* BaCrO4Sr (P21/m, monoclinic), (110) slab, 8.0 Å film: r2SCAN meta-GGA magnetization M 0.29 μB/atom
* BaCaO6RuSr (F-43m, cubic): PBEsol+SOC (remark: not the ground state) magnetization M 0.19 μB/atom
* AlFe2Pd8 (C2/m, monoclinic), (100) slab, 19.8 Å film: GAM magnetization M 0.75 μB/atom
* Ti2ZnN, (10-10) film, about 13 Å thick, with Cr for the outermost Ti: DFT (PBEsol) magnetization M 0.27 μB/atom
* SrCo2Ga2 (I4/mmm), (100) surface, 6.2 Å film: HISS magnetization M 0.60 μB/atom
* AlCo2Mn (Fm-3m, cubic), (110) slab, 8.0 Å film: HSE06 hybrid DFT magnetization M 1.60 μB/atom
* CoMn2Zn (P4mm, tetragonal): v2-sregTM magnetization M 1.31 μB/atom
* MgNbCo2 (Fm-3m): rVV10+SOC magnetization M 0.26 μB/atom
* AgAs2Ce (P4/nmm, tetragonal), (100) slab, 6.1 Å film: r2SCAN meta-GGA magnetization M 0.11 μB/atom
* Fe3Mn2Ni2 (C2/m, monoclinic), (100) slab, 4.9 Å film: DFT (PBEsol) (remark: not the ground state) magnetization M 1.15 μB/atom
* Ag4Ti3 (I4/mmm, tetragonal): HSE06 hybrid DFT magnetization M 0.11 μB/atom
* CoRh2Sn (I4/mmm, tetragonal), (100) slab, 4.0 Å film: MS1 magnetization M 0.73 μB/atom
* EuPd5 (Cmmm, orthorhombic): DFT (PBEsol) magnetization M 1.08 μB/atom
* La2FeCoGe4 (Pm): DFT-LDA magnetization M 0.00 μB/atom
* FeMnNiPd (C2/m, monoclinic): r2SCAN meta-GGA magnetization M 1.83 μB/atom
* Mn2FeGa (Fm-3m), (110) surface, 6.1 Å film: DFT (PBEsol) magnetization M 2.00 μB/atom
* MnNi2Zn (I4/mmm, tetragonal), (100) slab, 3.7 Å film: HSE12s magnetization M 1.51 μB/atom
* Co3FePd2 (P3m1, trigonal), (11-20) slab, 3.9 Å film: DFT (PBEsol) magnetization M 1.54 μB/atom
* Co4Fe2GaIn (P4/mmm, tetragonal): r²SCAN+SOC magnetization M 1.33 μB/atom
* HfV (Pm-3m, cubic): r2SCAN meta-GGA magnetization M 1.47 μB/atom
* Ti4MnBi2 (I4/mcm), (100) surface, 10.4 Å film: r2SCAN meta-GGA magnetization M 0.09 μB/atom
* MnNiSn (F-43m), (110) surface, 4.1 Å film: r²SCAN+rVV10 magnetization M 1.45 μB/atom
* Fe2MnNi3 (P4/mmm, tetragonal), (101) slab, 4.8 Å film: r2SCAN meta-GGA magnetization M 2.01 μB/atom
* 2H-Se2V (P63/mmc, hexagonal), 2D slab, 3 layers: HSE03 magnetization M 0.33 μB/atom
* Fe2Mn5Ni3 (P4/mmm, tetragonal), (110) slab, 4.0 Å film: r2SCAN meta-GGA magnetization M 2.87 μB/atom
* L12 Fe3Pt (Pm-3m, cubic), (311) slab, 4.4 Å film: r²SCAN+rVV10 magnetization M 2.44 μB/atom
* AuC2Cr4Ga (P-6m2, hexagonal), (11-20) slab, 5.7 Å film: HSE06 hybrid DFT magnetization M 1.33 μB/atom
* CoFe6, (11-20)-oriented film, about 10 Å thick ({321} on the underlying cubic axes), with Al for the outermost Fe: HSE06 hybrid DFT magnetization M 2.25 μB/atom
* rhombohedral FNdO: HSEsol magnetization M 1.00 μB/atom
* CoCuInSc (F-43m, cubic), (110) slab, 4.4 Å film: HSE06 hybrid DFT magnetization M 0.49 μB/atom
* MnGa3 (P42/mnm): DFT-LDA magnetization M 0.17 μB/atom
* LiO6Si2Ti (C2/c, monoclinic), (110) slab, 12.6 Å film: PBEsol+U magnetization M 0.10 μB/atom